First-principles data

mBEEF run on K2Na2HgAs2 in R-3m finished: hole eff. mass (directional harmonic avg.) = 1.268 m_0
HISS run on HgMn3S2Te2 in Cm finished: hole eff. mass (directional harmonic avg.) = 0.308 m_0, largest on-site spin moment = 4.608 μB
LDA run on CaTa2O6 in P4/mmm (remark: doubtful) finished: hole eff. mass (directional harmonic avg.) = 1.437 m_0
r2SCAN run on CaInSnH in P3m1 finished: hole eff. mass (directional harmonic avg.) = 0.114 m_0
r2SCAN run on MgAgInTe3 in Cm (remark: doubtful) finished: hole eff. mass (directional harmonic avg.) = 0.632 m_0
LDA run on CsRbK2OI2 in I4mm finished: hole eff. mass (directional harmonic avg.) = 1.514 m_0, Hill-averaged shear modulus G_H = 6.17 GPa, Hill-averaged Young's modulus = 16.61 GPa, C11 = 36.45 GPa, C12 = 14.61 GPa
r²SCAN+D3(BJ) run on FrLuO2 in P63/mmc finished: hole eff. mass (directional harmonic avg.) = 0.910 m_0
PBEsol run on BeZnGe2As4 in I-4 finished: hole eff. mass (directional harmonic avg.) = 0.124 m_0, Hill-averaged shear modulus G_H = 46.15 GPa, Hill-averaged Young's modulus = 114.0 GPa, C11 = 114.3 GPa, C12 = 50.63 GPa
TASK run on Na2ThBr2I4 in C2/m (remark: doubtful) finished: hole eff. mass (directional harmonic avg.) = 1.952 m_0
r2SCAN run on Ba4PI2Br3 in Cm (remark: doubtful) finished: hole eff. mass (directional harmonic avg.) = 3.257 m_0
vdW-DF2 run on Nb4Co4Ga2BiSb in I-4 finished: hole eff. mass (directional harmonic avg.) = 0.603 m_0
PBEsol run on Cd6STe5 in C222 finished: hole eff. mass (directional harmonic avg.) = 0.148 m_0, Hill-averaged shear modulus G_H = 14.47 GPa, Hill-averaged Young's modulus = 39.10 GPa, Poisson's ratio (Voigt–Reuss–Hill average) = 0.351, polycrystalline longitudinal sound velocity = 3.316 km/s
r2SCAN run on AgAlGeS4 in I-4 finished: hole eff. mass (directional harmonic avg.) = 1.277 m_0
TASK run on Mn2GeS4 in I-42m (remark: doubtful) finished: hole eff. mass (directional harmonic avg.) = 3.940 m_0
PBEsol run on CuNO3 in R-3c finished: hole eff. mass (directional harmonic avg.) = 1.985 m_0, Hill-averaged shear modulus G_H = 19.17 GPa, Hill-averaged Young's modulus = 53.26 GPa, Poisson's ratio (Voigt–Reuss–Hill average) = 0.389, polycrystalline longitudinal sound velocity = 4.979 km/s
r2SCAN run on Cd3PbTe4 in Pmm2 finished: hole eff. mass (directional harmonic avg.) = 0.758 m_0